First-principles data

## NaLaTiNbO6 in F-43m
SevenNet-0 (machine-learned potential) results
formation energy per atom: -2.8 eV/atom

## GdB3C3 in R3m
GGA-PBEsol results
formation energy per atom: -0.1 eV/atom

## α-quartz germanium(IV) oxide
MACE-MPA-0+D3(BJ) (machine-learned potential) results
formation energy per atom: -1.8 eV/atom
measured: formation enthalpy = -132.58 kcal/mol (hexagonal, 298 K, fluorine bomb calorimetry)

## InGaAlAs3 in P3m1
GGA-PBE results
formation energy per atom: -0.3 eV/atom

## Ga4TeSeS2 in P3m1
LDA results
formation energy per atom: -0.5 eV/atom

## Zr4S2Se3Te3 in P3m1
r2SCAN+rVV10 results
formation energy per atom: -1.3 eV/atom

## Cr2BiBr2I in Pmm2
r2SCAN+rVV10 results
remark: doubtful: it includes the strain energy of another functional's geometry
formation energy per atom: -0.6 eV/atom

## In6GaAlN8 in P3m1
PET-OMat-S (machine-learned potential) results
formation energy per atom: -0.2 eV/atom

## Sc2TeSe in P3m1
optB88-vdW results
formation energy per atom: -1.3 eV/atom

## LuSbP in C2
GGA-PBEsol results
formation energy per atom: -0.8 eV/atom

## Ti4IrAu3 in P4/mmm
GGA-PBEsol results
formation energy per atom: -0.5 eV/atom

## SiSb2O7 in P6_3/m
r²SCAN results
formation energy per atom: -1.7 eV/atom